Simulation summary

Sr2LaRuO6 (P-1); GGA-PBEsol (remark: not the ground state); lowest ω_opt(Γ) (< 0 if imaginary) 72.27 cm⁻¹
ordered Hg0.5Zn0.5Se (Cm), at 1 GPa; GW (G₀W₀@HSE06); calculated minimum vertical band gap 1.116 eV
Mn3Pt (Pm-3m); MVS; net magnetization 2.69 Bohr magnetons per atom
Na2TaBiO6 (R3), -1.6% biaxial strain parallel to (10-10); r²SCAN; c-axis lattice parameter 13.60 Å; ρ_calc 7.279 g/cm³; ⟨dNN⟩ 2.044 Å; minimum first-shell coordination distance d_min of Na 2.291 Å; maximum distance from Na to its first-shell neighbors 2.309 Å; relative change in the (10-10) interplanar spacing 1.191 %
LaScNi2Sn2 (P-3m1), at 3 GPa; LDA; density of electronic states g(E) within roughly 0.2 eV on either side of the Fermi level 0.496 states/eV per atom
Mn2CoZn (P4mm), at 5 GPa; GGA-PBEsol (remark: doubtful); density of electronic states g(E) within roughly 0.2 eV on either side of the Fermi level 0.979 states/eV per atom; Fermi-surface average of vF 1.437 10⁵ m/s; spin polarisation of the electronic states near the Fermi level 63.06 %; maximum site-projected spin moment 2.058 Bohr magnetons
VMoSi3Ge (Cm), +4.5% equibiaxial strain in (100), other strain components zero; PET-MAD-S 1.6 (machine-learned potential); lowest ω_opt(Γ) (< 0 if imaginary) 143.0 cm⁻¹
Y2Sc (Cmcm); r²SCAN; ρ_calc 4.054 g/cm³; ⟨dNN⟩ 3.415 Å; a 10.72 Å; b 6.170 Å; c-axis lattice parameter 5.518 Å; average Y-site bond length (12 nearest neighbors) 3.513 Å